First-principles data

Q: What does r²SCAN+rVV10 give for Ba₂AgAuP₂ [P6̄m2, hexagonal]?
A: The stiffness coefficient c11 is 132 GPa, the stiffness coefficient c12 is 42.9 GPa, the stiffness coefficient c13 is 34.4 GPa, the stiffness coefficient c33 is 91.0 GPa and the stiffness coefficient c44 is 34.9 GPa.

Task: estimate the r2SCAN result for Hf₂GaGe₃ [Amm2, orthorhombic].
Answer: stiffness coefficient c44 87.7 GPa, stiffness coefficient c55 81.1 GPa and stiffness coefficient c66 120 GPa

Q: What does r²SCAN+rVV10 give for Y₆AlTe₅ [C2/m, monoclinic]?
A: The stiffness coefficient c44 is 51.5 GPa, the stiffness coefficient c55 is 51.5 GPa, the stiffness coefficient c66 is 36.6 GPa, the stiffness coefficient c15 is -19.3 GPa, the stiffness coefficient c25 is 19.6 GPa and the stiffness coefficient c35 is 0.7 GPa.

Task: estimate the r²SCAN+rVV10 result for AuInTe₂ [I4̄2m, tetragonal].
Answer: stiffness coefficient c11 36.5 GPa, stiffness coefficient c12 32.2 GPa, stiffness coefficient c13 10.8 GPa, stiffness coefficient c33 33.6 GPa, stiffness coefficient c44 4.9 GPa and stiffness coefficient c66 35.9 GPa

Q: What does r²SCAN+rVV10 give for Cs₃RuO₃ [Cmcm, orthorhombic]?
A: The stiffness coefficient c11 is 49.1 GPa, the stiffness coefficient c12 is 21.3 GPa, the stiffness coefficient c13 is 16.5 GPa, the stiffness coefficient c22 is 60.2 GPa, the stiffness coefficient c23 is 20.0 GPa and the stiffness coefficient c33 is 63.6 GPa.

Q: What does r2SCAN give for RhV₄S₈ [P1̄, triclinic]?
A: The stiffness coefficient c11 is 147 GPa, the stiffness coefficient c12 is 39.1 GPa, the stiffness coefficient c13 is 45.2 GPa, the stiffness coefficient c22 is 154 GPa, the stiffness coefficient c23 is 35.5 GPa and the stiffness coefficient c33 is 131 GPa.

Task: estimate the r2SCAN result for Mn(O₂)₂ [P2/m, monoclinic].
Answer: stiffness coefficient c44 33.9 GPa, stiffness coefficient c55 37.6 GPa, stiffness coefficient c66 25.2 GPa, stiffness coefficient c15 -15.9 GPa, stiffness coefficient c25 0.2 GPa and stiffness coefficient c35 12.4 GPa

Q: What does r2SCAN give for YMnNiGe₂ [I4̄m2, tetragonal]?
A: The stiffness coefficient c11 is 190 GPa, the stiffness coefficient c12 is 60.2 GPa, the stiffness coefficient c13 is 79.2 GPa, the stiffness coefficient c33 is 183 GPa, the stiffness coefficient c44 is 58.9 GPa and the stiffness coefficient c66 is 52.7 GPa.

Task: estimate the r2SCAN result for Nb₄InC₂As [P6̄m2, hexagonal].
Answer: stiffness coefficient c11 300 GPa, stiffness coefficient c12 81.6 GPa, stiffness coefficient c13 150 GPa, stiffness coefficient c33 290 GPa and stiffness coefficient c44 131 GPa

Q: What does r²SCAN+rVV10 give for Ca2MgBi2 [P21/c]?
A: The stiffness coefficient c11 is 61.9 GPa, the stiffness coefficient c12 is 28.0 GPa, the stiffness coefficient c13 is 13.4 GPa, the stiffness coefficient c22 is 61.9 GPa, the stiffness coefficient c23 is 22.9 GPa and the stiffness coefficient c33 is 68.7 GPa.

Q: What does r2SCAN give for Hf2SnSb3 [P-4m2]?
A: The stiffness coefficient c11 is 149 GPa, the stiffness coefficient c12 is 82.3 GPa, the stiffness coefficient c13 is 45.6 GPa, the stiffness coefficient c33 is 198 GPa, the stiffness coefficient c44 is 28.2 GPa and the stiffness coefficient c66 is 89.0 GPa.

Q: What does r²SCAN+rVV10 give for C10H24N2O4 [C2/m] (remark: elastically unstable)?
A: The stiffness coefficient c11 is 21.9 GPa, the stiffness coefficient c12 is 13.5 GPa, the stiffness coefficient c13 is 8.6 GPa, the stiffness coefficient c22 is 43.4 GPa, the stiffness coefficient c23 is 12.0 GPa and the stiffness coefficient c33 is 10.8 GPa.

Q: What does r²SCAN+rVV10 give for Ta₂NiSe₆ [C2/m, monoclinic]?
A: The stiffness coefficient c11 is 39.4 GPa, the stiffness coefficient c12 is 12.0 GPa, the stiffness coefficient c13 is 17.5 GPa, the stiffness coefficient c22 is 159 GPa, the stiffness coefficient c23 is 28.8 GPa and the stiffness coefficient c33 is 148 GPa.

Task: estimate the r2SCAN result for BaIr₂Ga₃ [Cmcm, orthorhombic].
Answer: stiffness coefficient c44 67.2 GPa, stiffness coefficient c55 52.7 GPa and stiffness coefficient c66 44.6 GPa

Q: What does r2SCAN give for TmPtAl [Pnma]?
A: The stiffness coefficient c11 is 179 GPa, the stiffness coefficient c12 is 93.2 GPa, the stiffness coefficient c13 is 98.7 GPa, the stiffness coefficient c22 is 207 GPa, the stiffness coefficient c23 is 102 GPa and the stiffness coefficient c33 is 187 GPa.

Task: estimate the r2SCAN result for MgFe₂Rh₃ [P4/mmm, tetragonal].
Answer: stiffness coefficient c11 302 GPa, stiffness coefficient c12 132 GPa, stiffness coefficient c13 116 GPa, stiffness coefficient c33 263 GPa, stiffness coefficient c44 109 GPa and stiffness coefficient c66 111 GPa

Task: estimate the r2SCAN result for Zr₂Ni₃IrSi₄ [P4̄m2, tetragonal].
Answer: stiffness coefficient c11 291 GPa, stiffness coefficient c12 102 GPa, stiffness coefficient c13 172 GPa, stiffness coefficient c33 279 GPa, stiffness coefficient c44 99.1 GPa and stiffness coefficient c66 90.5 GPa

Q: What does r2SCAN give for YVS₃ [Pnma, orthorhombic]?
A: The stiffness coefficient c11 is 180 GPa, the stiffness coefficient c12 is 63.1 GPa, the stiffness coefficient c13 is 68.5 GPa, the stiffness coefficient c22 is 143 GPa, the stiffness coefficient c23 is 54.6 GPa and the stiffness coefficient c33 is 126 GPa.

Q: What does r2SCAN give for CaAg₂(CO₃)₂ [R3̄, rhombohedral] (remark: elastically unstable)?
A: The stiffness coefficient c15 is 8.7 GPa.

Task: estimate the r2SCAN result for Hf₈C₅ [R3̄m, rhombohedral].
Answer: stiffness coefficient c11 365 GPa, stiffness coefficient c12 101 GPa, stiffness coefficient c13 86.8 GPa, stiffness coefficient c33 327 GPa, stiffness coefficient c44 95.4 GPa and stiffness coefficient c14 14.9 GPa

Q: What does r2SCAN give for RuIr3Cu2B3 [Amm2]?
A: The stiffness coefficient c11 is 514 GPa, the stiffness coefficient c12 is 165 GPa, the stiffness coefficient c13 is 188 GPa, the stiffness coefficient c22 is 485 GPa, the stiffness coefficient c23 is 189 GPa and the stiffness coefficient c33 is 325 GPa.

Q: What does r2SCAN give for Zr₅CuIn₄ [P4/mmm, tetragonal]?
A: The stiffness coefficient c11 is 167 GPa, the stiffness coefficient c12 is 60.3 GPa, the stiffness coefficient c13 is 82.5 GPa, the stiffness coefficient c33 is 151 GPa, the stiffness coefficient c44 is 70.4 GPa and the stiffness coefficient c66 is 38.3 GPa.

Q: What does r2SCAN give for LaMgPd₂Ga₂ [P3̄m1, trigonal]?
A: The stiffness coefficient c11 is 162 GPa, the stiffness coefficient c12 is 69.7 GPa, the stiffness coefficient c13 is 54.9 GPa, the stiffness coefficient c33 is 125 GPa, the stiffness coefficient c44 is 32.4 GPa and the stiffness coefficient c14 is 22.5 GPa.

Q: What does r2SCAN give for NiGeP₃ [Cc, monoclinic]?
A: The stiffness coefficient c11 is 233 GPa, the stiffness coefficient c12 is 63.7 GPa, the stiffness coefficient c13 is 70.7 GPa, the stiffness coefficient c22 is 193 GPa, the stiffness coefficient c23 is 60.7 GPa and the stiffness coefficient c33 is 195 GPa.

Task: estimate the r²SCAN+U result for Ba₂CrO₃F [P4/nmm, tetragonal].
Answer: stiffness coefficient c11 193 GPa, stiffness coefficient c12 72.2 GPa, stiffness coefficient c13 58.5 GPa, stiffness coefficient c33 119 GPa, stiffness coefficient c44 30.2 GPa and stiffness coefficient c66 78.7 GPa

Task: estimate the r2SCAN result for Gd₂MoO₃(SeO₃)₃ [P1̄, triclinic].
Answer: stiffness coefficient c24 -1.0 GPa, stiffness coefficient c25 7.2 GPa, stiffness coefficient c26 -7.1 GPa, stiffness coefficient c34 -1.7 GPa, stiffness coefficient c35 -0.7 GPa and stiffness coefficient c36 -4.0 GPa

Q: What does r2SCAN give for Fe₂ZrGa [Pmma, orthorhombic]?
A: The stiffness coefficient c44 is 84.5 GPa, the stiffness coefficient c55 is 28.0 GPa and the stiffness coefficient c66 is 79.6 GPa.

Task: estimate the r2SCAN result for LaAgF₄ [P4/mmm, tetragonal].
Answer: stiffness coefficient c11 141 GPa, stiffness coefficient c12 62.7 GPa, stiffness coefficient c13 46.8 GPa, stiffness coefficient c33 92.9 GPa, stiffness coefficient c44 14.5 GPa and stiffness coefficient c66 28.1 GPa

Task: estimate the r2SCAN result for Sr₂RhIr₂ [Immm, orthorhombic].
Answer: stiffness coefficient c11 195 GPa, stiffness coefficient c12 105 GPa, stiffness coefficient c13 36.8 GPa, stiffness coefficient c22 268 GPa, stiffness coefficient c23 45.0 GPa and stiffness coefficient c33 131 GPa

Q: What does r2SCAN give for Hf₂CuSi₄ [Cmcm, orthorhombic]?
A: The stiffness coefficient c44 is 120 GPa, the stiffness coefficient c55 is 128 GPa and the stiffness coefficient c66 is 119 GPa.

Task: estimate the r2SCAN result for Cu₆OF₁₁ [P1, triclinic].
Answer: stiffness coefficient c11 123 GPa, stiffness coefficient c12 90.5 GPa, stiffness coefficient c13 78.5 GPa, stiffness coefficient c22 126 GPa, stiffness coefficient c23 75.9 GPa and stiffness coefficient c33 135 GPa

Q: What does r²SCAN+U give for Bi₂MnGaO₆ [P1, triclinic]?
A: The stiffness coefficient c11 is 234 GPa, the stiffness coefficient c12 is 53.6 GPa, the stiffness coefficient c13 is 99.8 GPa, the stiffness coefficient c22 is 187 GPa, the stiffness coefficient c23 is 82.6 GPa and the stiffness coefficient c33 is 115 GPa.